At the ωB97M-V/SMD//B3LYP-D4 level, the transformation of SiF(OSiH3)3 + H2SO4 into SiF(OSiH3)2(OS(O)2(OH)) + SiH3(OH) with H2O as the solvent (1 M undissociated species in pure water, implicit solvent only) (remark: checked against only a few measurements) shows a change in Gibbs energy on reaction at 25 °C of 31.8 kJ/mol and an electronic energy of reaction of 24.5 kJ/mol. According to transition-state theory on PBE0-D3(BJ), the gas-phase reaction In(OtBu)3 + H2S → In(OtBu)2(SH) + tBuOH (remark: not checked against measurements; the reactants first form a complex; the barrier from the reactants' complex may be much higher) has a log10 of the pseudo-first-order rate coefficient (s⁻¹) at 300 °C under 100 Pa of the co-reactant of 6.7 and a log10 of the pseudo-first-order rate coefficient (s⁻¹) at 400 °C under 100 Pa of the co-reactant of 6.0. At the scalar-relativistic Hartree-Fock level, a pair of neutral Nb and Tl atoms in vacuum (lowest unrestricted SCF solution located) (remark: unlike r2SCAN's) shows a N↑ − N↓ at 0.4 Å separation of 4, a N↑ − N↓ at 0.45 Å separation of 4, a N↑ − N↓ at 1 Å separation of 4, a N↑ − N↓ at 1.1 Å separation of 4, a N↑ − N↓ at 1.2 Å separation of 4 and a N↑ − N↓ at 1.8 Å separation of 6. At the r2SCAN+rVV10//rev-vdW-DF2 level, dissociation of adsorbed CH2N into HCN* and H* on Si-terminated Mo3Si(110) (remark: the same calculation in rev-vdW-DF2 missed its lab check) shows an Ea from the adsorbed reactant of 1.17 eV. According to HSE06 (relaxed in HSE06), oxygen vacancy in amorphous indium–zinc oxide (In:Zn atomic ratio 1:1) (number of atoms: 162, sample index: 4, Fermi level: CBM, reference: ½O2) (remark: a learned potential made the glass; not checked against measurements; the highest saddle's energy is only estimated) has a formation plus migration energy for long-range diffusion, from the lowest-energy site, charge state +2 of 2.80 eV. At the RPBE on rescaled rev-vdW-DF2 geometries level, W in place of one Si atom in the top plane of the Mo/Si-terminated tetragonal MoSi2(110) surface (remark: the same calculation in rev-vdW-DF2 missed its lab check on pure metals) shows an E_f(W_Si) with respect to solid W and Si of 1.03 eV and a segregation energy relative to the equivalent site 4.5 Å below the surface (negative if this site is favored) of -2.15 eV. According to PBEsol on rescaled r2SCAN geometries, a free-standing 0.61 nm thick (001) film of TiAl [P4/mmm, no. 123] (3 atomic monolayers, Al termination top and bottom, 4-atom cell indexing) (remark: this method missed its lab check on elements' work functions) has a Φ of 4.07 eV. According to ωB97M-V//ωB97X-D3(BJ), CF3NO⁺ → NO⁺ + CF3 (gas phase) (parent molecule: trifluoronitrosomethane) (remark: not checked against measurements) has a 0 K dissociation energy of 1.23 eV. According to RPBE//rev-vdW-DF2, the reaction SiHOCH3* → SiOCH3* + H* on Si-terminated HfSi(210) (axes b < c < a) (remark: not checked against measurements) has a reaction energy E_rxn, non-interacting separate adsorbates of 0.34 eV. According to RPBE-D3//r2SCAN+rVV10, SiH(NMe2)3 adsorbed on hydroxylated hexagonal La2O3(0001), with 10.0 OH per nm² (intact molecule, surface coverage 0.83 nm^-2) (remark: not checked against measurements; one of several forms of this termination; the surface is metastable, as it has a lower form) has an adsorption energy, defined as E(adsorbate/surface) − E(surface) − E(free adsorbate) of -0.79 eV. According to ωB97M-V//ωB97X-D3(BJ), the gas-phase dissociative ionization e⁻ + SnHMe3 → SnHMe2⁺ + CH3 + 2 e⁻ (remark: not checked against measurements) has a thermochemical threshold at 0 K of 9.62 eV. At the DD-RSH-CAM level, the Pt_{Al} defect in α-Al2O3 [R-3c, no. 167] (remark: the carriers may be the host's own; a charge may not be stable; a further charge may be stable) shows a highest stable charge state of 3 e. At the r2SCAN+rVV10 level, SiMe3(OEt) adsorbed on bare α-MoO3(010) (intact molecule, surface coverage 0.77 nm^-2) (remark: the gap nearly closes, so it's sensitive to the cell and method; at best metastable, as a reacted form is lower in r2SCAN+rVV10) shows a Bader charge on the adsorbate (net, positive for electron loss) of 0.05 e and a vacuum level shift upon adsorption of -0.20 eV. At the r2SCAN level, an O atom (bonded to 3 In; 2.87 Å from the defect) at an O vacancy holding two H (charge 0; as two H on metals; the missing O was bonded to 2 In and 1 Ga; nearest metals In at 2.0 Å, Ga at 2.0 Å, In at 2.9 Å, Ga at 3.6 Å and Ga at 3.9 Å) in amorphous InGaZnO4 (remark: not checked against measurements; a learned potential made the glass; includes a lasting rearrangement of the glass; with the core hole its sign may differ) shows an initial-state O 1s core-level binding energy shift relative to the O average in the defect-free film of -0.28 eV and an O 1s binding energy shift without final-state effects, relative to the same atom in the absence of the defect of 0.24 eV. At the PBE0-D3(BJ)//ωB97X-D3(BJ) level, gas-phase NBr3 fragmenting into NBr2 and atomic bromine (remark: not checked against measurements) shows a bond dissociation energy at 0 K of 1.08 eV. At the r2SCAN on HSE06 geometries level, Cu on Zr's site in monoclinic ZrO2 [P21/c] (charge +1, spin 1, about C1 symmetry, nucleus: Zr with 7 O at 2.07 to 2.19 Å, 4.46 Å from the atom with the most spin) (remark: hardly checked against measurements for such a metal; a lower, rearranged state exists; the isotropic part is numerically unsure by about 3 MHz; the isotropic part lacks core polarization; in a test radical the isotropic part was over 25% off the all-electron value) shows an isotropic ⁹¹Zr HFCC of 6.70 MHz.